First-principles data

compound, space group, system, functional, remark, result, measured
molybdenum, #229, "interstitial-interstitial C–N complex, 108-site supercell", RPBE on rescaled r2SCAN geometries, "not checked against measurements; the interaction reaches far, so further shells and periodic images may matter; only an order of magnitude, with no vibrational entropy", log10 of the equilibrium association constant K = [XY]/([X][Y]) in dilute solution at 100 °C (pair and free-solute concentrations per host atom) 5.2; log10 of the equilibrium association constant K = [XY]/([X][Y]) in dilute solution at 400 °C (pair and free-solute concentrations per host atom) 3.2, -
"a 4-atom Ag cluster on bare Si(100), with buckled dimers (p(2×2))", -, "lowest form found, unreacted with the surface", GGA-PBEsol, the same calculation in r2SCAN+rVV10 missed its lab check; may include a change of the surface itself, E_b = [n E_adatom/slab − E_cluster/slab − (n − 1) E_slab]/n 0.19 eV; energy required to detach a single atom from the cluster onto the bare surface as an isolated adatom 0.62 eV, -
palladium, #225, "Br_i, most stable site, Br next to 6 Pd, Br taken from HBr with release of H2", r²SCAN, "not checked against measurements; run without spin, though r2SCAN would give the crystal moments; the small cell strains the interstitial, raising its energy", E_sol (no ZPE) 4.47 eV; ZPE-corrected solution energy 4.49 eV, -
bare rutile GeO2(110), -, "ordered monolayer of the phosphonic acid C12H27O3P (R-PO(OH)2 → RPO3H* + H*, R = dodecyl, H* on a surface anion), 2.8 molecules per nm², 1 per cell", BEEF-vdW on rev-vdW-DF2 geometries, not checked against measurements; sensitive to the slab's thickness, "average reaction energy per adsorbate (uncoated surface and gas as reference, negative = favourable) -3.03 eV", -
bare Ir(111), -, "ordered monolayer of the alcohol C4H10O (R-OH → RO* + ½ H2, R = butyl)", rev-vdW-DF2, this kind of calculation missed its lab check, "coverage Γ of lowest E per molecule (tested at 3.93, 4.49 and 5.24) 3.93 molecules/nm²", -
aqueous Mo-O scission with HF2⁻ as the etching species (MoO2(OH)-OMoO2OH cluster for MoO3), -, "2 further explicit waters, etchant at 1 mol/L, an alternative to the lowest path found, a path on which the metal first binds the new group", ωB97M-V/C-PCM//B3LYP-D4, "this method missed its lab check; the metal has fewer neighbors than in many solids, so may react far more easily than its film; the metal may hold too few waters; ωB97M-V's barriers on metals are below measured ones; forms with a further bridge, which can be much lower, were left out", Gibbs free energy barrier at 25 °C (largest rise from the reactants or any preceding minimum) 48.7 kJ/mol, -
"CH3CCHCCH2* → CH2CCHCCH2* + H* step on the (001) face of Al/Cu-terminated η2-CuAl, indexed with b < c < a", -, -, harmonic transition-state theory on rev-vdW-DF2, this method missed its lab check on barriers, "log10(k_f/s⁻¹) at 200 °C 1.4; log10(k_f/s⁻¹) at 300 °C 3.3; log10(k_f/s⁻¹) at 400 °C 4.6; log10 k_b (s⁻¹ per site, unit coverages) at 300 °C 5.9", -
bare wurtzite ZnO(10-10), -, "etch step SF4(g) → F (on 2 Zn) + SF3 (on 1 O) (SF4 breaking its S-F bond), 1.34 nm² cell", rev-vdW-DF2//r2SCAN+rVV10, not checked against measurements, E_rxn (product minus isolated reactants) -1.23 eV, -
"reconstructed, initially unterminated m-HfO2(001) with S substituting for O (0.9 per nm²)", -, "recoil ejection of S from the surface, kick along the outward normal to the S atom, which has 3 S-Hf bonds to the surface and is outermost, 1.06 nm² cell at 0 K", r²SCAN, not checked against measurements, unrelaxed removal energy of neutral S (all atoms fixed) 7.78 eV, -
"a free-standing (0001) film of 7 cation layers cut from α (corundum, R-3c) Al2O3", -, "indexed on a 4.8 × 4.8 × 13.0 Å cell, 2×2 cell, bare, doped with 2 Mg for Al and 1 O vacancy per 78 Å² cell, dopants in the outermost cation layer", r2SCAN+rVV10, this method missed its lab check, "Mg segregation energy relative to the central layer of the film, negative for favorable segregation -0.543 eV per Mg", -
substitutional In on an Al site near the amorphous Al2O3/amorphous InGa3Zn2O8 interface, -, "1.4 Å into the amorphous Al2O3 from interface 1, at a site bonded to 4 O, Fermi level at the VBM of amorphous InGa3Zn2O8, against tetragonal In and fcc Al", r²SCAN, one site in one model; not checked against measurements, formation energy of the 0 charge state 3.61 eV, -
"hydroxylated monoclinic ZrO2(-111), with 4.5 bridging OH per nm²", -, "reaction O-H* + Ta(NMe2)5 → O-Ta(NMe2)4* + HNMe2 (first ligand exchange), 1.33 nm² cell", transition-state theory on rev-vdW-DF2//r2SCAN+rVV10, r2SCAN+rVV10 missed its lab check on barriers, decadic logarithm of the unimolecular rate constant (s⁻¹) for reaction of the adsorbed complex at 100 °C 10.0; decadic logarithm of the unimolecular rate constant (s⁻¹) for reaction of the adsorbed complex at 200 °C 10.5; decadic logarithm of the unimolecular rate constant (s⁻¹) for reaction of the adsorbed complex at 300 °C 10.9; decadic logarithm of the unimolecular rate constant (s⁻¹) for reaction of the adsorbed complex at 400 °C 11.1, -
Co, Fm-3m, "(331) surface, unreconstructed, vicinal to (111)", LDA on rescaled PBEsol geometries, not checked against measurements, E_vac − E_F 4.90 eV, "Co (fcc, Fm-3m): work function 5 eV"
H-terminated 4H-SiC(0001) (one H per surface Si atom), -, "band of the rock of CH3 bonded to Si (mixed with the antisymmetric Si-C stretch of CH3 bonded to Si; the 2nd highest in wavenumber of 3 such; 2 modes per cell) at the reacting site after the step Si-H* + SiMe3(NMe2) → Si-SiMe3* + HNMe2, 1.0 nm² cell", GGA-PBEsol, the product may have lower forms, intensity-weighted harmonic frequency ΣI_iω_i/ΣI_i 731 1/cm, -
gas-phase abstraction Co(Me-amd)2 + H → Co(CH3NC(CH2)NCH3)(Me-amd) + H2, -, "Me-amd: N,N'-dimethylacetamidinate", r2SCAN-D4//ωB97X-D3(BJ), the same calculation in ωB97M-V missed its lab check on transition metals' reaction enthalpies; a ground state's spin is unsure, molar reaction enthalpy Δ_rH at T = 298 K -42.1 kJ/mol, -
amorphous form of In2O3, -, "In atom (bonded to 4 O at 2.04 to 2.12 Å) (the lower in coupling of 2 such), defect-free, quenched sample 7", r2SCAN with semicore states, "such values missed their lab check, which had only other elements; a learned potential made the glass", ¹¹⁵In quadrupole coupling C_Q (eQV_zz/h) 181 MHz, -
a-InGaZnO (In:Ga:Zn = 2:1:3), -, "90 O atoms, defect-free, quenched sample 7", r2SCAN with semicore states, such values missed their lab check; a learned potential made the glass, mean absolute ¹⁷O quadrupolar coupling constant C_Q over all sites 3.20 MHz; mean absolute ¹⁷O quadrupolar coupling constant C_Q over the 34 sites coordinated by 3 metal atoms 4.52 MHz; mean absolute ¹⁷O quadrupolar coupling constant C_Q over the 54 sites coordinated by 4 metal atoms 2.45 MHz, -
"Si-C scission in SiF3-CH2F by H3O⁺-mediated hydrolysis in water, modelling a low-k film before or after plasma exposure", -, "3 further explicit waters, etchant at 1 mol/L, associative path", ωB97M-V/C-PCM//B3LYP-D4, "this method missed its lab check; the change with temperature is unreliable; probably too high, as the hydronium must stay beside the bond", "log₁₀(k_TST/s⁻¹) per bond (80 °C, [etchant] = 1 M) -16.6; log₁₀(k_TST/s⁻¹) per bond (160 °C, [etchant] = 1 M) -13.2", -
the reaction SiI3N(CH3)2* → N(CH3)2* + SiI3* on Si-terminated HfSi(210) (axes b < c < a), -, -, harmonic transition-state theory on optB88-vdW//rev-vdW-DF2, "the same calculation in rev-vdW-DF2 missed its lab check on barriers; an adsorbate has partly split; it probably has a faster way to split; only an estimate, as no saddle converged", "log10(k_f/s⁻¹) at 200 °C 10.5; log10(k_f/s⁻¹) at 300 °C 10.8; log10(k_f/s⁻¹) at 400 °C 10.9; log10 k_b (s⁻¹ per site, unit coverages) at 300 °C 4.2", -
cyclo[C(CH2CH3)(SiCl)CHCHCHCH]* → EtCp* + SiCl* on Co/Si-terminated CoSi2(110), -, -, harmonic transition-state theory on RPBE//rev-vdW-DF2, -, "log10(k_f/s⁻¹) at 200 °C 5.6; log10(k_f/s⁻¹) at 300 °C 7.0; log10(k_f/s⁻¹) at 400 °C 8.0; log10 k_b (s⁻¹ per site, unit coverages) at 300 °C 0.8", -
wurtzite polymorph of AlN with P substituting for 8.33 of every 100 anions, -, "stress-free, Al48P4N44 cell, uniform polarization reversal through the layered hexagonal structure", HSE06 on r2SCAN+rVV10 geometries, not checked against measurements, ferroelectric switching barrier 357.3 meV per formula unit, -
cubic BN (F-43m) with Cd on 3.12% of the B sites (2.7×10²¹ cm⁻³), -, "periodic array of neutral dopants, at the undoped r2SCAN lattice, no spin-orbit coupling", r²SCAN, not checked against measurements; one dopant per cell can't show mixed charge states, host-band free-carrier density normalised to the dopant density 0.00, -
a single In adatom at a B step (with a triangular microfacet) of Rh(111), -, -, GGA-PBEsol, -, energy at the lower step edge relative to the terrace -0.763 eV, -
wurtzite ZnO with In replacing Zn at the 180° domain wall on (21-30), -, "an IDB* with a kink every 2½ cells, whose step moves those kinks, charge +1, one defect per 89 Å² of wall", HSE06 on r2SCAN+rVV10 geometries, "not checked against measurements; uncorrected for its images' field, which can attract the wall", defect–domain-wall binding energy (positive = attractive) 0.025 eV; abs(E_domain 1 − E_domain 2) of the defect 0.000 eV, -
cubic indium monophosphide, #216, "H_i–B_In pair, charge +1, C3v symmetry, local vibrational mode: the highest of 10, mainly a stretch of P-H", r²SCAN, -, harmonic frequency shift on replacing the defect's hydrogen with deuterium -657.4 1/cm; harmonic frequency ratio r = ω(H)/ω(D) for deuterium substitution of the defect's hydrogen 1.392, -
a-InGaZnO (In:Ga:Zn = 1:2:1), -, "O atom (neighbours Ga at 1.83 Å (which has 4 O), Zn at 1.90 Å (4 O), In at 2.13 Å (5 O)), defect-free, quenched sample 6, 1 eV broadening, energy scale calibrated to ZnO's measured peak", r2SCAN with half a core hole, not checked against measurements; a learned potential made the glass, absorption cross-section at the only O K-edge peak 1.82 Mb, -
amorphous InGaZnO4, -, "O vacancy holding one H (charge 0; as H on metal; the missing O was bonded to 1 Ga and 2 Zn; nearest metals Zn at 1.8 Å, Ga at 1.9 Å, Zn at 2.0 Å, Zn at 2.7 Å and Zn at 3.3 Å)", HSE06 on r2SCAN geometries, not checked against measurements; a learned potential made the glass; it may ionize in a larger cell; this form is never the stable one in HSE06, "standard deviation of the full EPR spectrum due to In, Ga and H hyperfine splittings 102.1 mT; rms EPR linewidth ΔB_rms (whole pattern, In, Ga and H hyperfine structure, top-contributing nucleus left out) 6.5 mT; spin-density participation ratio normalised to a cell of about 170 atoms 0.031", -
adsorbed CH3CHO on Pt(111), -, -, rev-vdW-DF2, -, closest C(ads)–Pt(surf) contact 2.09 Å; closest O(ads)–Pt(surf) contact 2.18 Å; adsorbate C–H bond length 1.10 Å; C–C bond distance in the adsorbate 1.51 Å; adsorbate C–O bond length 1.39 Å, -
amorphous oxide of Ga and Zn in the atomic ratio 2:1, -, "O atom (of a hydroxyl; neighbours Ga at 1.87 Å (which has 4 O), Zn at 2.06 Å (4 O), Ga at 2.32 Å (6 O); H at 0.979 Å; 0.98 Å from the defect) at an O vacancy holding two H (charge +2; as one H on metal and a hydroxyl; the missing O was bonded to 2 Ga and 1 Zn; nearest metals Ga at 1.7 Å, Zn at 2.0 Å, Ga at 2.5 Å, Zn at 2.9 Å and Ga at 3.1 Å)", LAK on r2SCAN geometries, such values missed their lab check; a learned potential made the glass; includes a lasting rearrangement of the glass, C_Q (e²qQ/h) of ¹⁷O -5.91 MHz; EFG asymmetry parameter η 0.32, -
Ga-site vacancy close to the interface of SiO2 on the polar Al0.25Ga0.75N faces, -, "3.9 Å into the Al0.25Ga0.75N from interface 2, the N face, (000-1), of Al0.25Ga0.75N against SiO2, at a site bonded to 4 N", HSE, one site in one model, "total spin magnetisation in charge state -1 2 Bohr magnetons; R_min(N-N) across the vacancy (charge -1) 3.30 Å; Hirshfeld spin on the main spin-bearing atom, N, q = -1 0.76 Bohr magnetons", -
YAG (Y3Al5O12), Ia-3d, interstitial Ag, r²SCAN, this charge state isn't settled, "shortest Ag–O bond length, q = +4 1.91 Å", -
O vacancy near the interface of a nitrided SiO2 film on Si(001), -, "4.0 Å into the amorphous SiO2 from interface 1, at a site bonded to 2 Si", HSE, one site in one model; shallow levels aren't counted, defect charge stable across the Si bandgap 0.00 e, -